First-principles data

We ran PBE0-D3(BJ) on the gas-phase reaction TiCp(NMe2)3 → Ti(NMe2)3 + Cp (remark: not checked against measurements) and found that its enthalpy of bond dissociation at 298 K is 323.5 kJ mol⁻¹ and its entropy of reaction at 298 K and 1 bar is 217 J/(mol K).

When the gas-phase reaction W(vinyl)Cl5 → WCl5 + vinyl is calculated with r²SCAN-D4//PBE0-D3(BJ) (remark: not checked against measurements; spin-orbit coupling is treated only roughly), the enthalpy of bond dissociation at 298 K is 142.6 kJ mol⁻¹.